Calculated properties

When the removal of one surface atom as GeCl2(g) on Ge(111), with one H on each top Ge atom, after adsorbing 2.4 HCl per nm² (1.25 nm² cell) is calculated with r2SCAN+rVV10 (remark: not checked against measurements; a rebuilt layer, which a real surface needn't reach; an upper bound), the removal energy of the most easily removed site found, with surface species providing any ligands is 3.16 eV. We ran optB88-vdW//rev-vdW-DF2 on bond cleavage in NH3* to yield NH2* and H* on Rh(211) with an acetylacetonate adlayer of 1.7 ligands nm⁻² (1.78 nm² cell, acac: acetylacetonate) (remark: the same calculation in rev-vdW-DF2 missed its lab check on clean surfaces' barriers) and found that its E_TS − E_IS, with the adsorbed reactant as initial state is 1.15 eV and its reverse barrier referenced to the products adsorbed separately is 1.25 eV. When Mn on Ga's site next to Si on Ga's site in wurtzite GaN [P63mc] (charge 0, spin 5/2, about Cs symmetry, nucleus: Mn with 4 N at 2.07 to 2.13 Å, part of the defect and with the most spin) is calculated with DD-PBE0 on HSE06 geometries (remark: transition-metal guests' couplings missed their lab check; the orbital term is left out, and may be large), the isotropic part of the manganese-55 hyperfine interaction is -103 MHz and the uniaxial hyperfine parameter b of manganese-55 (defined by A∥ = a + 2b) is -1.02 MHz. When interstitial Ni in amorphous TiO2 (charge +2, mean over cells) is calculated with r2SCAN+rVV10 on r2SCAN geometries (remark: not checked against measurements; a learned potential made the glass; a lower path may be missing; an electronic state is unsure), the effective migration barrier over 10 Å, measured from the lowest site is 2.24 eV. We ran r2SCAN+rVV10 + harmonic transition-state theory on rescaled rev-vdW-DF2 geometries and vibrations on outward migration of O at the FM Co(0001) surface (the most weakly bound atom of an adsorbed layer of 4.2 O atoms/nm² (2 per cell), with the others left on the surface, from its most stable site 2.15 to 4.3 Å deep to that up to 2.15 Å deep) (remark: not checked against measurements; a lower route may have been missed) and found that its log10 k (k in s⁻¹) at 200 °C is -3.1, its log10 k (k in s⁻¹) at 300 °C is -0.3 and its log10 k (k in s⁻¹) at 400 °C is 1.6. When Mn_Sc in Al7ScN8 [Cm, monoclinic] (an ordered alloy) is calculated with HSE06 (remark: this method missed its lab check on levels), the ZPL (e⁻ capture at q = 0) is 2.85 eV, the relaxation energy E_rel (electron capture, initial charge 0) is 0.84 eV, the average vibrational quantum for electron capture by a centre of charge 0 is 87 meV, the lower bound on the HR factor for electron capture at charge 0 is 9.7, the classical energy barrier to non-radiative electron capture by the defect in charge state 0 is 1.20 eV and the luminescence peak if a centre of charge 0 captures an electron radiatively is 2.01 eV. When a Br atom (bonded to Hf of the surface) of reacted HBr (split into Br (on Hf) and H (on O)) on amorphous HfO2 with 6.7 F per nm² (coverage 0.84 per nm²) is calculated with r2SCAN on r2SCAN+rVV10 geometries (remark: one small patch, and a learned potential made the glass; the surface is metastable, as it has a lower form; other products may be lower), the Q_Bader of Br (ground state) is -0.69 e, the QTAIM charge of Br in the presence of the core hole, including the hole's charge is 0.08 e and the number of electrons gained by the adsorbate on core-hole formation from Bader analysis, which overestimates the charge transfer is 0.23. We ran rev-vdW-DF2 on the band of the symmetric Mo-C stretch of CH2 bonded to three Mo (mixed with the rock of CH2 bonded to three Mo; 2 modes per cell) at the reacting site after the step Me* → CH2* + H* (earlier: Me is adsorbed alone) on Mo(110) with no preadsorbed species (1.1 nm² cell) (remark: such values missed their lab check in r2SCAN+rVV10; the product may have lower forms) and found that its intensity-weighted mean harmonic frequency is 510 cm⁻¹. We ran HSE06 (partly with r2SCAN force constants) + T-matrix and Boltzmann transport on P_In in ZnInGaO4 (indium gallium zinc oxide) [R3m, rhombohedral] (ordered model, charge +2, no free-carrier scattering, averaged over directions) (remark: the same calculation in r2SCAN missed its lab check on dopants that give free carriers; the defect's scattering is probably a little low; the real, disordered material conducts heat much less well) and found that its defect concentration n_d that lowers κ_L by 10% at 300 K is 2.9e+19 cm^-3 and its defect concentration n_d that lowers κ_L by 50% at 300 K is 5.5e+20 cm^-3. We ran binary-encounter-Bethe (BEB) theory on G0W0 levels//ωB97X-D3(BJ) on gaseous Ru(NMe2) (name: (dimethylamido)ruthenium) (remark: not checked against measurements) and found that its total EI cross section (50 eV) is 17.4 Å², its total EI cross section (70 eV) is 17.9 Å², its total EI cross section (100 eV) is 17.2 Å², its total EI cross section (200 eV) is 13.5 Å², its total EI cross section (500 eV) is 7.92 Å² and its total EI cross section (1000 eV) is 4.79 Å². When an N dangling bond (backed by three Si) with added F near the interface of Si3N4 on Si(111) (5.1 Å into the amorphous Si3N4 from interface 1) is calculated with HSE06 (remark: one site in one model; the site was built around H, so may be tight; a lower structure may be missing; not checked against measurements), the F detachment energy to a free atom (electron chemical potential at the Si valence band top, positive if bound) is 0.70 eV, the binding energy referenced to a single F atom in vacuum (Fermi level midway between the Si VBM and CBM, positive for exothermic binding) is 0.14 eV and the BE relative to gas-phase atomic F (E_C − E_F = 0 in Si, positive = favorable binding) is -0.42 eV. We ran harmonic transition-state theory on RPBE//rev-vdW-DF2 on Mo(NH3)P(PF3)3_ads → MoP(PF3)3_ads + NH3_ads on Mo2N(001) (β phase, Mo/N surface termination) and found that its log10(k_1/s⁻¹), forward step, T = 200 °C is 11.8, its log10(k_1/s⁻¹), forward step, T = 300 °C is 12.1 and its log10(k_1/s⁻¹), forward step, T = 400 °C is 12.3. When an O atom (of a hydroxyl; neighbours Ga at 1.89 Å (which has 4 O), Zn at 2.17 Å (5 O), In at 2.19 Å (5 O); H at 1.012 Å; 1.01 Å from the defect) at interstitial H (charge +1; as a hydroxyl; nearest metals Ga at 2.5 Å, In at 2.6 Å, In at 2.6 Å, Zn at 2.8 Å and In at 2.9 Å) in amorphous In-Ga-Zn-O (In:Ga:Zn = 2:1:1) is calculated with LAK with a full core hole on r2SCAN geometries (remark: such values missed their lab check; a learned potential made the glass), the change in oxygen K-edge X-ray absorption onset energy from that of the same atom without the defect is 2.20 eV and the centre-of-gravity shift of the O K-edge absorption spectrum with respect to the same atom in the defect-free cell is 1.32 eV. When solid Ga2(NHtBu)2Cl4 (molecular crystal, space group P21/c, 2 formula units per primitive cell) is calculated with rev-vdW-DF2 (remark: this method missed its lab check on differences between like compounds; melting and decomposition are ignored; this method overstates metal-organics' vapor pressures, on average over tenfold; a very soft mode may overstate the entropy and pressure; this functional's sublimation energies depend on the pseudopotentials), the decimal logarithm of the saturated vapour pressure in Pa at 100 °C is 0.1. We ran HSE06 on r2SCAN geometries on an O atom (bonded to 2 Ga and 1 Zn at 1.86 to 1.90 Å) in amorphous In-Ga-Zn-O (In:Ga:Zn = 3:2:1) (defect-free, quenched sample 8) (remark: such values missed their lab check; a learned potential made the glass) and found that its ¹⁷O QCC (C_Q) is 6.54 MHz. When Cl at the Au Σ11 (113) symmetric tilt GB with [1-10] tilt axis (fcc) (one solute atom per 0.71 nm²) is calculated with RPBE (remark: the same calculation in r2SCAN missed its lab check), the segregation energy at the preferred site with respect to the substitutional position in bulk Au (negative = exothermic) is -0.34 eV. We ran RPBE ΔSCF on r2SCAN+rVV10 geometries on a surface Cu atom (bonded to 11 Cu, and to Si of the adsorbate; 1.1 Å below the adsorbate-free surface's top heavy atom) beside the adsorbed product of the step SiH4 → SiH3* + H* on bare (110)-oriented copper surface (coverage 0.93 per nm²) (remark: its lab check passed, but had no case like this; the product may have lower forms) and found that its binding energy of the Cu 2p3/2 photoemission line (zero at the Fermi level, calibrated using one measured line) is 933.05 eV and its ΔE_B(Cu 2p3/2) relative to the substrate line is 0.24 eV. When Ar impurity at the coincidence interface of (111)-oriented Cu and (0001)-oriented Ru (substituting on the most open Cu site, one solute atom per 0.72 nm², matched at 13:12 surface cells, rotated by 16.1°, Ru strained by -2.7% and -2.7%) is calculated with r2SCAN (remark: not checked against measurements; an idealized interface, with no sites tried inside the Ru), the segregation energy relative to a substitutional site in bulk Cu (negative = favorable segregation) is -0.54 eV. When the reaction B-O + CH3OH → B-OCH3 + H-O of one molecule with one B-O bond in BPSG with an atomic ratio B:P:Si = 3:2:14 (modeled as Si28B6P4O75) (at one 1.36 Å bond picked as typical, with the attacked B bonded to 3 O, and the leaving O to 1 B and 1 Si at an angle of 139° to the bond) is calculated with PBE0-D3(BJ) on r2SCAN+rVV10 geometries (remark: the same calculation in r2SCAN+rVV10 missed its lab check on reaction energies; the glass is a bond-switching model), the energy change on reaction, starting from the free gas and the gas-free glass (negative when favoured) is 0.07 eV. When gaseous Sc(tBu)Cl2 (name: (tert-butyl)dichloroscandium) is calculated with G0W0@ωB97X-D3(BJ)//ωB97X-D3(BJ) (remark: not checked against measurements), the binding energy of occupied level 13, counted from the highest, with levels of like energy grouped is 23.2 eV, the binding energy of occupied level 14, counted from the highest, with levels of like energy grouped is 23.7 eV, the binding energy of occupied level 15, counted from the highest, with levels of like energy grouped is 25.6 eV and the binding energy of occupied level 16, counted from the highest, with levels of like energy grouped is 39.3 eV. We ran harmonic transition-state theory on RPBE//rev-vdW-DF2 on the reaction CCHCHC(O)CCHCHC* → CCHCHCCCHCHC* + O* on Pt(111) and found that its log10(k_1/s⁻¹), forward step, T = 200 °C is -0.9, its log10(k_1/s⁻¹), forward step, T = 300 °C is 1.6, its log10(k_1/s⁻¹), forward step, T = 400 °C is 3.3 and its 300 °C reverse rate constant per site at unit coverages, log10(k/s⁻¹) is 3.5. When 4H-SiC(0001):H (1 ML H on the top Si layer) after substitution of 3.1 H nm⁻² by Br (0.98 nm² cell) is calculated with r2SCAN+rVV10 (remark: from a provisional projection; on the hexagonally stacked one of this polytype's two terraces), the mean ICOHP per Br–Si bond, added Br with 1 Si neighbours is -6.46 eV and the ICOBI_avg (Br–Si) for added Br with 1 Br–Si bonds is 0.87. When the band of the bend of OH bonded to Si (mixed with the Si-O stretch of OH bonded to Si; motion of the slab's own bonds; the lower in wavenumber of 2 such; one mode per cell) at the reacting site before the step O-SiMe3* + HfCl4 → O-HfCl3* + SiMe3Cl (earlier: SiMe3(NMe2) binds at O-H and loses NMe2 as HNMe2) on α-cristobalite SiO2(101) surface with 4.9 single silanol groups per nm² (1.6 nm² cell) is calculated with r2SCAN+rVV10 (remark: not checked against measurements), the per-cell infrared absorption intensity for light polarized normal to the surface is 0.4 km/mol. We ran PBEsol on rescaled r2SCAN geometries on the V_Ta–C complex in TaB2 (tantalum diboride) [P6/mmm, hexagonal] (C next to 3 B, host B displaced off the lattice sites, including the vacancy's formation, C taken from diamond, removed Ta referred to the pure element) (remark: not checked against measurements; the real crystal is probably full of vacancies, unlike this ideal one) and found that its solution energy without ZPE correction is 5.16 eV. We ran r2SCAN on an In atom (bonded to 5 O; 2.89 Å from the defect) at interstitial H (charge +1; as a hydroxyl; nearest metals Zn at 2.5 Å, In at 2.8 Å, In at 2.9 Å, In at 2.9 Å and In at 3.0 Å) in amorphous In-Ga-Zn-O (In:Ga:Zn = 10:1:1) (remark: such values missed their lab check, which had only other elements; a learned potential made the glass) and found that its C_Q (e²qQ/h) of ¹¹⁵In is 285 MHz and its quadrupolar asymmetry is 0.38. When In2O3 (Ia-3) with Se on 4.17% of the O sites (1.9×10²¹ cm⁻³) (periodic array of neutral dopants, at the undoped r2SCAN lattice, no spin-orbit coupling) is calculated with r2SCAN (remark: not checked against measurements), the doping-induced valence band edge shift (aligned at the host cores) is -0.049 eV, the Bloch character retained by the valence band edge is 84 %, the projection of the VBM state onto Se is 0.5 %, the conduction-band shift ΔE_c relative to the undoped crystal, aligned at the host cores is 0.176 eV, the unfolded weight at the conduction band edge E_c is 93 % and the selenium character of the conduction band edge is 2.7 %. When a Ga atom (bonded to 5 O; to 4 O without the defect; 3.98 Å from the defect) at an O vacancy (charge +2; the missing O was bonded to 1 In and 2 Ga; nearest metals Ga at 1.7 Å, Ga at 1.8 Å, In at 2.1 Å, Ga at 2.9 Å and Ga at 3.2 Å) in indium gallium oxide (amorphous, 1 In per 1 Ga) is calculated with r2SCAN (remark: not checked against measurements; a learned potential made the glass; includes a lasting rearrangement of the glass; without the cell's charged background, about 0.2 eV higher per unit of positive charge; with the core hole its sign may differ), the initial-state Ga 1s core-level binding energy shift relative to the Ga average in the defect-free film is 0.36 eV and the initial-state Ga 1s core-level binding energy shift relative to the same atom in the defect-free structure is 0.20 eV. When the P_Si–Si_Hf pair in HfSiO4 (hafnium orthosilicate) [I41/amd, tetragonal] (charge 0, spin 1/2, about C1 symmetry, nucleus: P with 4 O at 1.50 to 1.57 Å, part of the defect, 3.39 Å from the atom with the most spin) is calculated with DD-PBE0 on HSE06 geometries, the spin density integrated over the atom's Voronoi cell is 0.002 electrons. We ran harmonic transition-state theory on optB88-vdW//rev-vdW-DF2 on the decomposition of HCOOH* to CHOH* + O* over Ir(111) in the presence of coadsorbed cyclopentadienyl (Cp) at 1.9 nm⁻² (1.61 nm² cell) (remark: the same calculation in rev-vdW-DF2 missed its lab check on clean surfaces' barriers; the layer has a lower arrangement that the search missed; any barrier to entering the layer is left out) and found that its log10(reaction probability per collision from the gas) at 300 °C, site blocking by the layer ignored is -6.0. When the ligand transfer F* + HBr → Br* + HF, which hands Br to a top Li atom (originally bonded to 5 F) on LiF(100) surface (1.18 nm² cell) is calculated with r2SCAN+rVV10 (remark: the saddle may be that of another motion), the ΔE_ZPE for the barrier measured from the adsorbed state is 0.05 eV and the change in zero-point energy from the separated reactants to the transition state is 0.09 eV. When a Si vacancy with added 3 H near the interface of Si2N2O on Si(001) (3.5 Å into the Si from interface 1) is calculated with r2SCAN (remark: one site in one model; a broken-symmetry spin state; an unsure charge correction; not checked against measurements), the E_B (positive = exothermic binding) from 3 atomic H, same charge +1 on both sides of the reaction is 10.98 eV, the binding energy relative to 3 free H atoms (positive if bound), Fermi level at the VBM of Si is 10.86 eV and the binding energy relative to 3 free H atoms (positive if bound), Fermi level at mid-gap of Si is 10.48 eV. When a Zn atom (in C2H5Zn; bonded to C, and to 2 O of the surface) of the adsorbed product of the step O-H* + ZnEt2 → O-ZnEt* + C2H6 on GaAs(110) surface with every topmost Ga capped by one OH and every topmost As by one H (coverage 0.74 per nm²) is calculated with r2SCAN ΔSCF on r2SCAN+rVV10 geometries (remark: not checked against measurements; the surface is metastable, as it has a lower form; the product may have lower forms), the Zn 2p3/2 core-level shift vs. Zn bonded to 2 C in gas-phase diethylzinc is -2.28 eV, the initial-state part of the Zn 2p3/2 shift (relative to Zn bonded to 2 C in gaseous ZnEt2) is -0.76 eV and the final-state (screening) part of the Zn 2p3/2 shift (relative to Zn bonded to 2 C in gaseous ZnEt2) is -1.52 eV.